First-principles data

With G0W0@ωB97X-D3(BJ)//ωB97X-D3(BJ), we obtain for gaseous CH (name: methylidyne) (remark: not checked against measurements) a binding energy of occupied level 1 (counted from the highest, with levels of like energy grouped) of 10.7 eV, a binding energy of occupied level 2 (counted from the highest, with levels of like energy grouped) of 11.9 eV, a binding energy of occupied level 3 (counted from the highest, with levels of like energy grouped) of 12.7 eV, a binding energy of occupied level 4 (counted from the highest, with levels of like energy grouped) of 20.9 eV and a binding energy of occupied level 5 (counted from the highest, with levels of like energy grouped) of 22.5 eV.

With r2SCAN, we obtain for diffusion of interstitial S in Mo$_{3}$Si in Pm-3n (at the top of the highest barrier on the 3D diffusion pathway, 3 Mo and 2 Si neighboring S) a vibrational energy ħω of S in the fixed host (lower of two modes across the path) of 57 meV and a vibrational energy ħω of S in the fixed host (higher of two modes across the path) of 58 meV.

Calculations on the etch step (*Ge)GeH3 + *Ge-H → *Ge + *Ge + GeH4(g) (GeH4 leaving, with a neighbour's H; once the site has reacted with 2 H2) on hydrogen-passivated Si$_{0.5}$Ge$_{0.5}$(100)-2×1 surface with a single H bonded to every dimer atom (lateral cell size: 1.22 nm²) with HSE06-D3(BJ)//r²SCAN+rVV10 (remark: r2SCAN+rVV10 missed its lab check on barriers; one random arrangement of the alloy) yield an activation barrier of 1.74 eV.

Calculations on lead interstitial in amorphous Si$_{3}$N$_{4}$ (q = +1 e, Fermi level in mid-gap, arithmetic mean over the global-minimum sites of the cells) with HSE06 on r²SCAN geometries (remark: not checked against measurements; a learned potential made the glass; the guest binds to a flaw of the glass in some cells; charge or spin leaves the guest in some cells) yield a solution energy (against a free Pb atom) of -0.12 eV.

With HSE06, we obtain for oxygen-vacancy–hydrogen complex near the interface of an amorphous HfO$_{2}$ film on amorphous SiO$_{2}$ (within non-crystalline SiO$_{2}$, 0.8 Å from interface no. 1) (remark: one site in one model; not checked against measurements) a passivation reaction energy (negative if exothermic) exchanging atoms with H2 molecules (Fermi level at mid-gap of amorphous HfO2) of 0.13 eV.

With HSE06, we obtain for Pt on Si's site near the interface of pseudomorphic Si0.75Ge0.25 on Si(001) (1.9 Å into the Si from interface 1, at a site bonded to 4 Si) (remark: one site in one model) a net spin moment (charge state +2) of 0.00 μB, a length of the Pt atom's shortest bond, to Si (charge state +2) of 2.364 Å and an intrinsic atomic orbital (IAO) charge of the Pt atom (charge state +2) of 0.26 e.

With HSE06, we obtain for interstitial Cl in amorphous Ga-Zn-O with an Ga/Zn atomic ratio of 2/1 (remark: a learned potential made the glass; not checked against measurements; a lower hop is often missed; one hop doesn't show how mobile it is) a standard deviation over sites of the lowest single-hop barrier (charge -1, Cl moves to another place) of 0.27 eV.

With DD-r²SCAN, we obtain for S on O's site next to Sn on Si's site in α-quartz SiO2 in P3221 (net spin 0 μB at charge +2 and 1 μB at charge +1, in a metastable form at charge +2) (remark: it has rearranged away from the named sites; one charge is never the lowest (negative U); a lower electronic state was found; one vibration describes it poorly; such values missed their lab check) a Huang Rhys factor (charge +2, from the geometry of charge +1) of 96, an effective phonon energy (charge +2, along the +2/+1 configuration coordinate) of 29 meV, a Huang Rhys factor (charge +1, from the geometry of charge +2) of 200 and an effective phonon energy (charge +1, along the +2/+1 configuration coordinate) of 19 meV.

Calculations on the elementary step CH$_{3}$CH(CH$_{3}$)OH* → CH$_{3}$CH(CH$_{3}$)O* + H* on Cl-covered Mo(110) with 8.0 preadsorbed Cl atoms per nm² (periodic surface cell of 1.12 square nanometres) with harmonic transition-state theory on optB88-vdW//rev-vdW-DF2 (remark: the same calculation in rev-vdW-DF2 missed its lab check on clean surfaces' barriers; any barrier to entering the layer is left out; may be too fast, as any rise to the separated fragments isn't counted) yield a log10 of the reaction probability per collision from the gas (300 °C, if the layer doesn't block it) of -5.5.

Calculations on CoCp(CO)2 adsorbed on bare TiN(111), ending in Ti (coverage 1.08 per nm², intact) with r²SCAN+rVV10 (remark: partly dissociated, with a bond stretched by over 18%; may include a change of the slab's magnetic state; the slab's magnetism is unchecked; the slab's magnetism is probably much exaggerated) yield a net Bader charge on the adsorbate of -5.20 e, a work function change on adsorption of -0.79 eV and a magnitude of the adsorbate's Hirshfeld spin moment of 1.59 μB.

Calculations on an extra He atom in amorphous Ti35Al15N50 (in one cell, at the highest saddle of the easiest endless path, with nearby atoms N 1.95, N 2.04, Ti 2.18, Ti 2.27, Ti 2.60 Å away, without zero-point energy) with PBEsol on rescaled r²SCAN geometries (remark: not checked against measurements; the glass itself settled at a site, which makes this unsure; for H in metallic glasses such barriers are mostly above the measured ones; a learned potential made the glass) yield an activation energy of diffusion of 2.02 eV.

With r2SCAN, we obtain for an O atom (bonded to 2 In and 2 Zn; 3.58 Å from the defect) at interstitial H (charge -1; as a hydroxyl; nearest metals Zn at 2.7 Å, In at 2.7 Å, Zn at 2.8 Å, Zn at 3.1 Å and Zn at 3.1 Å) in amorphous InZnO_x (In/Zn = 1/2) (remark: not checked against measurements; a learned potential made the glass; it may ionize in a larger cell; metals trap two of the electrons, and in HSE06 such forms are almost never as stable as charge +1; includes a lasting rearrangement of the glass; without the cell's charged background, about 0.2 eV higher per unit of positive charge; with the core hole its sign may differ) an initial-state O 1s binding-energy shift (relative to its element's mean in the defect-free film) of 0.42 eV and an initial-state O 1s binding-energy shift (relative to the same atom without the defect) of 0.09 eV.

Calculations on the (Mn$_{\mathrm{Ga}}$ + Sc$_{\mathrm{Ga}}$) complex in wurtzite GaN in P6$_{3}$mc (charge +2, spin 1, about Cs symmetry, nucleus: Ga with 4 N at 1.92 to 2.04 Å, 3.18 Å from the atom with the most spin, mean of 2 alike) with PBEsol on HSE06 geometries (remark: the isotropic part lacks core polarization) yield an isotropic ⁶⁹Ga hyperfine coupling a of 25.6 MHz and an axial ⁶⁹Ga hyperfine coupling b (A∥ = a + 2b) of 2.59 MHz.

With ωB97M-V/SMD//B3LYP-D4, we obtain for the second transition state in the aqueous cleavage of the Si-F bond of Si(SiH3)3-F (a cluster model of silicon after a halogen's etch) by water (4 further explicit waters, in pure water, associative path; at this point: H transfer) a Si-F Wiberg bond order (bond to the leaving group) of 0.35, an intrinsic atomic orbital charge on the central Si of 0.73 e and an intrinsic atomic orbital charge on the leaving F of -0.65 e.

With HSE06, we obtain for F occupying the oxygen site in amorphous 1:2:1 In-Ga-Zn oxide (averaged over sites) (remark: a learned potential made the glass; not checked against measurements; a lower hop is often missed; one hop doesn't show how mobile it is) a lowest single-hop barrier (charge +1, F moves to another place) of 1.80 eV.

Calculations on F on S's site in free-standing monolayer PdS2 (pentagonal) with HSE06 (remark: such sites, shapes and spins missed their lab check) yield a net spin moment (charge -1) of 0.0 μB, a distance from the F atom to its nearest neighbour, Pd (charge -1) of 2.08 Å and a Bader charge of the F atom (charge -1) of -0.68 e.